Calculated properties

Sr4Nb3O10 (I4/mmm); r2SCAN; average partial charge on strontium by Bader partitioning: 1.61 e; average partial charge on niobium by Bader partitioning: 2.47 e; average partial charge on oxygen by Bader partitioning: -1.39 e
Rb2ZnGeS4 (Fddd); r2SCAN+rVV10; electron effective mass along [001]: 0.55 m₀; conduction-band effective mass along a: 0.70 m₀; electron effective mass along [010]: 0.86 m₀
ordered Cs3AuI1.5Br0.5 (C2/m); r2SCAN+rVV10; E_above_hull: 69 meV per atom; cohesive energy: 2.79 eV atom⁻¹; ρ: 4.48 g/cm3; formation enthalpy with spin-orbit coupling: -1.254 eV atom⁻¹
Ce2Fe2O5S2 (I4/mmm); r2SCAN shifted to the HSE06 gap; computed E_onset − E_g: 0.12 eV; threshold energy for direct absorption of 10 per micrometer: 1.50 eV; optical absorption coefficient for vertical transitions at a wavelength of 589 nm: 26 per μm; η_max of an ideal 0.5 μm thick solar cell (direct transitions only): 30.1 %